Computed values

TlInSeBr6 (No. 82) by PET-OMat-S (machine-learned potential) (remark: doubtful: the cell and its end members may not have kept one structure) → ΔH_mix relative to Tl2SeBr6 (I4/m) and In2SeBr6 (I4/m) 0.042 meV per atom